Computed values

Compound & Space group & Case & Functional & Remark & Result \\
\hline
W5Ge4Si6 & Cm & +2% biaxial strain in the (001) plane, other dimensions held & MACE-MPA-0 (machine-learned potential) & - & elastic strain energy 19.92 meV/atom; mean in-plane stress (negative in compression) 10.55 GPa \\
VGe3 & Pm-3n & -0.75% strain applied along the [111] axis & CHGNet 0.3.0 (machine-learned potential) & - & elastic strain energy -6.906 meV/atom; applied uniaxial stress (σ > 0 for tension) 6.141 GPa \\
TaAsO5 & Pnma & shear strain of +3.6% between the [100] and [001] directions & PBE & - & elastic strain energy 2.528 meV/atom; shear stress 1.509 GPa \\
ordered SnS0.5Se0.5 & R-3m & ε_biax = -1% in the (10-10) plane & PET-OMAD-S (machine-learned potential) & - & elastic strain energy 0.995 meV/atom; mean in-plane stress (negative in compression) -0.615 GPa \\
TaAs (tantalum monoarsenide) & I4_1md & biaxially strained by +1.6% in the (001) plane, cell otherwise fixed & PBEsol & - & elastic strain energy 12.02 meV/atom; mean in-plane stress (negative in compression) 6.970 GPa \\
Ca2MgPbGe2 & P-4m2 & ε_biax = +2.4% in the (110) plane & revPBE & - & elastic strain energy 7.828 meV/atom; mean in-plane stress (negative in compression) 1.689 GPa \\
Ga2AlP3 & I-4m2 & -0.5% strain applied along the [100] axis & GFN1-xTB (tight binding) & - & elastic strain energy 0.172 meV/atom; applied uniaxial stress (σ > 0 for tension) -0.512 GPa \\
perovskite TiFeO3 & Pnma & +2% biaxial strain in the (100) plane, other dimensions held & SevenNet-l3i5 (machine-learned potential) & not the ground state & elastic strain energy 9.244 meV/atom; mean in-plane stress (negative in compression) 7.024 GPa \\
ordered Ge0.875Si0.125 & C2/m & ε_biax = -0.5% in the (001) plane & GFN1-xTB (tight binding) & - & elastic strain energy 0.505 meV/atom; mean in-plane stress (negative in compression) -0.669 GPa \\
HfTiCSi & Pmn21 & +2.4% biaxial strain in the (001) plane, other dimensions held & PET-OMAD-S (machine-learned potential) & - & elastic strain energy 19.29 meV/atom; mean in-plane stress (negative in compression) 9.099 GPa \\
Ba2HfO4 & I4/mmm & -3% strain applied along the [001] axis & PBEsol & - & elastic strain energy 9.187 meV/atom; applied uniaxial stress (σ > 0 for tension) -5.988 GPa \\
Hf2IrAgSn2 & R3m & -0.8% uniaxial strain along [1-100] & PET-OMat-S+D3(BJ) (machine-learned potential) & - & elastic strain energy 0.629 meV/atom; applied uniaxial stress (σ > 0 for tension) -1.177 GPa \\
ZnSnBi2 & R3m & shear strain of +1.5% between the [11-20] and [0001] directions & PET-MAD-S 1.6 (machine-learned potential) & - & elastic strain energy 0.279 meV/atom; shear stress 0.193 GPa \\
Hf2S3O & P2_1 & ε_biax = -0.8% in the (100) plane & PET-MAD-S 1.6 (machine-learned potential) & - & elastic strain energy 1.136 meV/atom; mean in-plane stress (negative in compression) -1.230 GPa \\
ordered InAs0.8Sb0.2 & I-4m2 & shear strain of +1.5% between the [100] and [001] directions & PBE+D4 & - & elastic strain energy 0.633 meV/atom; shear stress 0.467 GPa \\
ordered GaP0.75As0.25 & Amm2 & +0.75% strain applied along the [100] axis & GFN1-xTB (tight binding) & - & elastic strain energy 0.362 meV/atom; applied uniaxial stress (σ > 0 for tension) 0.682 GPa \\
Bi2Te3 & R-3m & -1.5% biaxial strain in the (0001) plane & PET-OMat-S+D3(BJ) (machine-learned potential) & - & elastic strain energy 2.205 meV/atom; mean in-plane stress (negative in compression) -0.715 GPa \\
ordered GaTe0.5Se0.5 & - & two-dimensional crystal, biaxially strained in plane by +0.5% & PBEsol & - & elastic strain energy 0.157 meV/atom; avg. in-plane σ_2D (tension > 0) 0.364 N/m \\
MnB2 (manganese diboride) & P6/mmm & ε_biax = -1.2% in the (11-20) plane & MACE-MPA-0 (machine-learned potential) & not the ground state & elastic strain energy 3.148 meV/atom; mean in-plane stress (negative in compression) -6.043 GPa \\
Hf3Nb5C2N6 & Amm2 & ε_biax = +2% in the (001) plane & PET-OMAD-S (machine-learned potential) & - & elastic strain energy 14.35 meV/atom; mean in-plane stress (negative in compression) 10.07 GPa \\
La2Ag4PbGa & R-3m & shear strain of +5.4% between the [1-100] and [0001] directions & PET-OMat-S (machine-learned potential) & - & elastic strain energy 0.993 meV/atom; shear stress 0.381 GPa \\
orthorhombic zinc monoarsenide & - & -1.2% strain applied along the [010] axis & PBE & - & elastic strain energy 1.050 meV/atom; applied uniaxial stress (σ > 0 for tension) -1.249 GPa \\
HfZr3O8 & I-42m & -1% uniaxial strain along [110] & PBEsol & - & elastic strain energy 0.867 meV/atom; applied uniaxial stress (σ > 0 for tension) -2.423 GPa \\
SiO2 (silicon(IV) oxide) & C2/c & -4.5% strain applied along the [010] axis & PBEsol & - & elastic strain energy 4.309 meV/atom; applied uniaxial stress (σ > 0 for tension) -1.651 GPa \\
Ta3Mo3ZnGe & R3 & +2.4% uniaxial strain along [0001] & PET-OMAD-S (machine-learned potential) & - & elastic strain energy 5.695 meV/atom; applied uniaxial stress (σ > 0 for tension) 4.901 GPa \\
rutile plumbic oxide & - & -2% strain applied along the [001] axis & PW91 & - & elastic strain energy 2.825 meV/atom; applied uniaxial stress (σ > 0 for tension) -2.993 GPa \\
ordered Mg0.5Zn0.5O & P4mm & +1.5% strain applied along the [001] axis & PET-OMAD-S (machine-learned potential) & - & elastic strain energy 1.207 meV/atom; applied uniaxial stress (σ > 0 for tension) 2.660 GPa \\
MgZnSn2O6 & R3 & biaxially strained by +2% in the (0001) plane, cell otherwise fixed & PBE+D3 & - & elastic strain energy 10.85 meV/atom; mean in-plane stress (negative in compression) 7.023 GPa \\
TiVSi4 & F222 & ε_biax = -3.6% in the (100) plane & PET-OMat-S (machine-learned potential) & - & elastic strain energy 47.69 meV/atom; mean in-plane stress (negative in compression) -16.92 GPa \\
InGaAl2P4 & R3m & biaxially strained by -3% in the (0001) plane, cell otherwise fixed & PET-OMAD-S (machine-learned potential) & - & elastic strain energy 23.87 meV/atom; mean in-plane stress (negative in compression) -6.301 GPa \\
CoPt7Ni6 & C2/m & +1% strain applied along the [001] axis & EAM (force field) & - & elastic strain energy 0.546 meV/atom; applied uniaxial stress (σ > 0 for tension) 1.381 GPa \\
Cd5ZnS6 & P3m1 & -1% biaxial strain in the (0001) plane & Stillinger-Weber (force field) & - & elastic strain energy 2.163 meV/atom; mean in-plane stress (negative in compression) -1.485 GPa \\